According to r²SCAN, monoclinic FeZr4S8 in C2/m, no. 12 has a mean atoms-in-molecules (AIM) charge on Fe of 0.97 e, a mean atoms-in-molecules (AIM) charge on Zr of 2.07 e and a mean atoms-in-molecules (AIM) charge on S of -1.16 e.
At the r2SCAN+rVV10 level, Fr2SiCl6 in Fm-3m shows an effective mass of electrons of 0.67 m₀.
At the r2SCAN+rVV10 level, La5P4S in Immm shows a second-order elastic constant C44 of 34.6 GPa, a second-order elastic constant C55 of 77.2 GPa and a second-order elastic constant C66 of 35.1 GPa.
According to HSE, cubic K2SiH6 in Fm-3m, no. 225 has a calculated band gap Eg of 3.11 eV.
According to r2SCAN+SOC, monoclinic K2Tl2P2S6 in C2/m, no. 12 has a valence-band spin splitting of 0.00 meV, a valence-band linear Rashba/Dresselhaus spin-splitting coefficient of 0.00 eV Å, a conduction-band spin splitting of 0.00 meV and a SOC-induced spin-splitting parameter α (conduction band) of 0.00 eV Å.
At the r2SCAN+rVV10 level, monoclinic NaCuInCl6 in C2, no. 5 shows a magnetic moment of 0.00 μB per atom.
According to r²SCAN, cubic PrFe4As12 in Im-3, no. 204 has a mean atoms-in-molecules (AIM) charge on Pr of 1.66 e, a mean atoms-in-molecules (AIM) charge on Fe of 0.25 e and a mean atoms-in-molecules (AIM) charge on As of -0.22 e.
At the r²SCAN level, Sc2InSi in Amm2 shows an interband part of Im ε(ω) at a photon energy of 0.5 eV of 33, an interband part of Im ε(ω) at a photon energy of 0.75 eV of 32, an interband part of Im ε(ω) at a photon energy of 1 eV of 15, an interband part of Im ε(ω) at a photon energy of 1.25 eV of 13, an interband part of Im ε(ω) at a photon energy of 1.5 eV of 15 and an interband part of Im ε(ω) at a photon energy of 2 eV of 16.
According to r²SCAN, tetragonal NbVFe2 in P4/mmm, no. 123 has a mean atoms-in-molecules (AIM) charge on Nb of 0.68 e, a mean atoms-in-molecules (AIM) charge on V of 0.80 e and a mean atoms-in-molecules (AIM) charge on Fe of -0.74 e.
According to r2SCAN+U, monoclinic ZnNiGe2O6 in P2_1/c, no. 14 has an effective electron mass at 24° to the c direction of 0.32 m₀, an electron effective mass at 5° from [101] of 0.34 m₀ and an electron effective mass me* along the b direction of 0.35 m₀.
According to r²SCAN, triclinic NH4ZnBP2O8 in P-1, no. 2 has an avg. Bader vol. (N) of 16.7 Å³, an avg. Bader vol. (H) of 2.7 Å³, an avg. Bader vol. (Zn) of 10.7 Å³, an avg. Bader vol. (B) of 1.1 Å³, an avg. Bader vol. (P) of 2.7 Å³ and an avg. Bader vol. (O) of 16.0 Å³.
At the r2SCAN+rVV10 level, Y8CTe3Se3 in R-3m shows a ħω_p of 2.46 eV, a vF,rms of 3.66 ×10⁵ m/s, an electrical resistivity times electron MFP of 31.6 ×10⁻¹⁶ Ω m², a min. plasma freq. of 1.91 eV, a largest intraband plasma frequency of 2.69 eV and a ρ × λ (best axis) of 26.6 ×10⁻¹⁶ Ω m².
At the r²SCAN level, Ga(SO4)(OH) in C2/c shows an avg. Bader vol. (Ga) of 6.8 Å³, an avg. Bader vol. (H) of 1.8 Å³, an avg. Bader vol. (S) of 3.3 Å³ and an avg. Bader vol. (O) of 13.9 Å³.
At the r²SCAN level, monoclinic PtCuSb4 in P2_1/c, no. 14 shows a Vzz at the Cu nucleus of -1.15 ×10²¹ V/m², a Cu quadrupolar asymmetry parameter ηQ of 0.23, an abs(CQ) for Cu of 6.13 MHz and a highest Cu NQR frequency of 3.09 MHz.
According to r²SCAN, tetragonal Sr2AgZn4Al3 in P-4m2, no. 115 has a mean atoms-in-molecules (AIM) charge on Sr of 1.36 e, a mean atoms-in-molecules (AIM) charge on Ag of -0.57 e, a mean atoms-in-molecules (AIM) charge on Zn of -0.87 e and a mean atoms-in-molecules (AIM) charge on Al of 0.45 e.
According to r2SCAN+rVV10, monoclinic Rb4SnO3 in Cc, no. 9 has an E_form of -1.47 eV/atom.
According to r²SCAN, orthorhombic HfTi6Bi in Amm2, no. 38 has a ħω_p of 1.39 eV, a vF,rms of 1.14 ×10⁵ m/s, an electrical resistivity times electron MFP of 32.4 ×10⁻¹⁶ Ω m², a min. plasma freq. of 1.29 eV, a largest intraband plasma frequency of 1.54 eV and a ρ × λ (best axis) of 29.4 ×10⁻¹⁶ Ω m².
According to r²SCAN, monoclinic Pd2Au4Bi3 in C2/m, no. 12 has a λ at the reflectance dip of 650 nm and a R_min at the reflectivity dip of 57 %.
At the r2SCAN+rVV10 level, trigonal InSb4Te7 in P-3m1, no. 164 shows a ρ × λ (worst axis) of 178 ×10⁻¹⁶ Ω m².
At the HSE level, rhombohedral Ra2SrReO6 in R-3, no. 148 shows a calculated direct gap Eg^dir of 1.29 eV.
According to r²SCAN, tetragonal PdAg2Zn3 in P4/mmm, no. 123 has an unscreened plasma energy of the conduction electrons of 8.45 eV, a minimum Drude plasma frequency over polarization directions of 7.95 eV, a −ε1/ε2 at 633 nm of 5.7, a solar-weighted absorptance of an optically thick sample of 17 %, a T_vis of a 10 nm film of 58 % and a hyperbolic spectral bandwidth Δ(ħω) of 0.00 eV.
At the r²SCAN level, monoclinic Mg4Pt2In3 in C2/m, no. 12 shows a Pt 5d PDOS at EF (states/eV/Pt atom) of 0.15, an In 5s PDOS at EF (states/eV/In atom) of 0.053 and an In 5p PDOS at EF (states/eV/In atom) of 0.41.
According to r2SCAN+SOC, VCrCo2 in P4/mmm has a MCA constant of 0.43 MJ/m³, an E_MCA of 0.042 meV per magnetic atom, an anisotropy field Ba of 0.89 T, a magnetic hardness parameter κ of 0.61, an upper limit of the energy product of 291 kJ/m³ and a magnetic polarization J (spin only) of 1.21 T.
According to r2SCAN+rVV10, tetragonal CsK2SbS4 in I-42m, no. 121 has an E_form of -1.04 eV/atom.
According to r²SCAN, tetragonal TiPt12Ga3 in P4/mmm, no. 123 has a CIE L* of 83, a CIELAB a* of -2, a b* coordinate in CIELAB colour space of 0.00 and a C* value in CIELAB color space of 2.
According to r²SCAN, hexagonal TaVGaC in P-6m2, no. 187 has a magnitude of the V spin magnetic moment with spin-orbit coupling of 0.37 μB.
At the r²SCAN level, tetragonal Pd4Pt in I4/m, no. 87 shows a mean atomic volume of 15.0 A^3/atom.
At the r²SCAN level, orthorhombic Hf2NiRh5 in Pbam, no. 55 shows a Hf 5d orbital occupancy per atom of 2.9, a mean energy of the filled hafnium 5d states measured from the Fermi level of -2.94 eV, a Ni 3d orbital occupancy per atom of 8.8, a mean energy of the filled nickel 3d states measured from the Fermi level of -1.70 eV, a Rh 4d orbital occupancy per atom of 8.2 and a mean energy of the filled rhodium 4d states measured from the Fermi level of -2.69 eV.
At the r²SCAN level, orthorhombic Rh5PdIn6 in Cmmm, no. 65 shows a Rh 4d PDOS at EF (states/eV/Rh atom) of 0.81, a Pd 4d PDOS at EF (states/eV/Pd atom) of 0.28, an In 5s PDOS at EF (states/eV/In atom) of 0.030 and an In 5p PDOS at EF (states/eV/In atom) of 0.27.
At the r²SCAN level, Nb3AuSn in P21/m shows a Sn 5p orbital occupancy per atom of 2.7 and a mean energy of the filled tin 5p states measured from the Fermi level of -3.44 eV.
According to r2SCAN+rVV10 shifted to the HSE06 gap, trigonal Rb2PbSnSb2 in P3m1, no. 156 has a calculated energy difference ΔE (absorption onset minus band gap) of 0.13 eV, a direct absorption onset at α = 10 μm⁻¹ of 1.69 eV, a direct optical absorption coefficient α at λ = 589 nm of 32 per μm and an ideal PCE at 0.5 μm absorber thickness (direct transitions only) of 15.0 %.
At the r²SCAN level, Heusler Co2ZrSn shows a real permittivity ε′ at 633 nm of 28 and a dielectric loss factor ε″ at 633 nm wavelength of 19.